DFT results

| Crystal | Symmetry | Method | Calculated minimum direct band gap [eV] |
|---|---|---|---|
| PdBr2 (palladium(II) bromide) | C2/m | HSE06 | 2.26 |